hydroxylated monoclinic HfO2(001), with 7.6 bridging OH per nm², reaction O-H* + O-Zr(NMe2)3* → (O)2Zr(NMe2)2* + HNMe2 (later ligand exchange; following O-H* + Zr(NMe2)4 → O-Zr(NMe2)3* + HNMe2; the grafted Zr is bonded to two O and one OH of the surface), 1.06 nm² supercell | r2SCAN+rVV10 | ZPE correction to Ea -0.08 eV | zero-point correction to the reaction energy to the separated products 0.02 eV
hydroxylated α-cristobalite SiO2(101) (single silanols, 4.9 OH/nm²), band of the Si-O stretch of OH bonded to Hf and Si (one mode per cell) at the reacting site after the step O-HfCl2(OH)* + H2O → O-HfCl(OH)2* + HCl (earlier: HfCl4 binds at O-H and loses Cl as HCl, then H2O replaces the grafted group's Cl with OH, releasing HCl), cell area 1.6 nm² | GGA-PBEsol (remark: such values missed their lab check in r2SCAN+rVV10; the product may have lower forms) | wave number (harmonic) 822 cm^-1
supported Ru_4 cluster on a single layer of MoTe2 | r2SCAN+rVV10 (remark: this method missed its lab check; reactions weren't searched for, so a lower one may exist) | energy difference E(surface bonds broken) − E(lowest intact form) -7.20 eV
amorphous gallium zinc oxide (Ga:Zn = 1:2 in atomic ratio) with interstitial oxygen, site whose charge-0 minimum is a peroxide ion, with neighbours Zn (1.96 Å), Ga (1.98 Å) for one O and Ga (1.89 Å), Zn (2.08 Å) for its partner O | DD-PBE0 (remark: a learned potential made the glass; not checked against measurements, and a related check on crystals missed; a single hole may be bound too weakly; one site in one model) | transition level ε(1-/0) measured down from the CBM 1.93 eV | transition level ε(2-/1-) measured down from the CBM 2.44 eV | transition level ε(1-/0) measured from the VBM 2.06 eV | transition level ε(2-/1-) measured from the VBM 1.55 eV
wurtzite GaN (P63mc), Li on Ga's site next to Mg on Ga's site, net spin 2 μB at charge +1 and 1 μB at charge 0 | r²SCAN (remark: the same atoms are lower as another defect; the spin is unsure; from an extrapolated curve; such barriers missed their lab check, and real ones can be far lower) | electron capture barrier from Marcus theory (initial charge state +1) 0.75 eV | classical barrier for hole capture at charge state 0 (configuration-coordinate diagram) 0.18 eV | hole capture barrier from Marcus theory (initial charge state 0) 0.18 eV
bare GaAs(110), Cl atom (bonded to Ti, and to Ga of the surface; one of 2 alike) of intact adsorbed TiCl4, coverage 0.74 per nm² | PBEsol ΔSCF on r2SCAN+rVV10 geometries (remark: its lab check passed, but had no case like this) | Cl 2p3/2 binding energy (referenced to the vacuum level of the adsorbate-free surface, calibrated to one measured line) 203.71 eV
amorphous ternary oxide containing indium and zinc in a mole ratio of 1 to 5, O atom (bonded to 4 Zn; 3.83 Å from the defect) at an O vacancy (charge +2; the missing O was bonded to 4 Zn; nearest metals Zn at 2.1 Å, Zn at 2.4 Å, Zn at 2.5 Å, Zn at 3.1 Å and Zn at 3.2 Å) | r²SCAN (remark: not checked against measurements; a learned potential made the glass; includes a lasting rearrangement of the glass; without the cell's charged background, about 0.2 eV higher per unit of positive charge; with the core hole its sign may differ) | initial-state ΔBE(O 1s) vs. the O mean in the defect-free film -0.17 eV | defect-induced initial-state shift in the O 1s binding energy of the same atom -0.16 eV
hydroxylated anatase TiO2(001), with 4.7 terminal OH per nm², band of the O-H stretch of hydrogen-bonded OH bonded to Ti (the lower in wavenumber of 2 such; 2 modes per cell), 1.3 nm² cell | r2SCAN+rVV10 (remark: not checked against measurements; the real surface's full reconstruction is left out) | out-of-plane IR intensity per cell 31 km/mol
rutile TiO2 supercell (16 formula units) with 1 Bi substituting for Ti and 1 F for O, minimum-energy configuration among those tried, full stress relaxation, space group 42 (Fmm2) | HSE06 on r2SCAN+rVV10 geometries (remark: not checked against measurements; the rutile cell can't hold a distortion that may lower it) | computed band gap 2.7 eV
CO adsorbed on the Hf/N-terminated HfN(100) surface | rev-vdW-DF2 | change in zero-point vibrational energy (ZPVE) upon adsorption 0.05 eV | net adsorbate charge (Bader partitioning of the electron density) -0.42 e | ΔΦ_ads at an area of 1.03 nm² per adsorbate 0.37 eV | largest harmonic frequency of the adsorbed species 1894 cm^-1
Mo3Al (Pm-3n), Cr3Si-type structure, in shear on (001) along [010], other stresses relaxed | GGA-PBEsol | true shear stress at a shear strain of 21% 20.0 GPa | true shear stress at a shear strain of 24.5% 21.9 GPa | true shear stress at a shear strain of 28% 23.2 GPa | true shear stress at a shear strain of 31.5% 23.8 GPa | true shear stress at a shear strain of 35% 23.6 GPa | true shear stress at a shear strain of 38.5% 23.0 GPa
SrTiO3 glass, reaction Sr-O + H2 → Sr-H + H-O of one molecule with one Sr-O bond, one representative 2.36 Å Sr–O bond, attacked Sr bonded to 8 O, leaving O bonded to 1 Ti and 3 Sr at 102°, 110° and 118° to the bond, product state | r2SCAN+rVV10 (remark: a learned potential made the glass; other bonds change too; reducing the cations instead may be far more favourable; the attacked bond doesn't fully break) | d(Sr–O) between the attacked and leaving atoms 2.44 Å | d(Sr–H) between the attacked atom and the attacking atom from the molecule 2.62 Å | internuclear distance r between the attacking and transferred H atoms of the molecule 3.48 Å | r(leaving O···transferred H) 1.06 Å